DFT results

Calculations on an ordered monolayer of the phosphonic acid C6H7O3P (R-PO(OH)2 → RPO3H* + ½ H2, R = phenyl) on unmodified aluminum (111) (4.15 molecules per nm², 2 per cell) with r²SCAN+rVV10 on rev-vdW-DF2 geometries (remark: this kind of calculation missed its lab check; such changes were mostly too negative; a thicker slab binds a little more weakly) yield a coating-induced work function change of -2.06 eV.
With rev-vdW-DF2, we obtain for an ordered monolayer of the sulfonic acid C6H6O3S (R-SO3H → RSO3* + ½ H2, R = phenyl) on bare Ta(110) (4.35 molecules per nm², 2 per cell) (remark: this kind of calculation missed its lab check; such changes were mostly too negative; its size may be too small, as electrons may leak into the layer) a coating-induced work function change of -3.09 eV.
With rev-vdW-DF2, we obtain for an ordered monolayer of the alcohol C12H26O (R-OH → RO* + ½ H2, R = dodecyl) on unmodified gold (111) (4.58 molecules per nm², 1 per cell) (remark: this kind of calculation missed its lab check; such changes were mostly too negative; without the herringbone reconstruction) a coating-induced work function change of -0.93 eV.
With rev-vdW-DF2, we obtain for an ordered monolayer of the phosphonic acid C18H39O3P (R-PO(OH)2 → RPO3H* + ½ H2, R = octadecyl) on clean (100) facet of TiN (3.74 molecules per nm², 1 per cell) (remark: this kind of calculation missed its lab check; such changes were mostly too negative) a coating-induced work function change of 0.38 eV.
With r²SCAN+rVV10 on rev-vdW-DF2 geometries, we obtain for an ordered monolayer of the carboxylic acid C12H24O2 (R-COOH → RCOO* + ½ H2, R = undecyl) on unmodified iridium (111) (5.24 molecules per nm², 1 per cell) (remark: this kind of calculation missed its lab check; such changes were mostly too negative) a coating-induced work function change of -2.30 eV.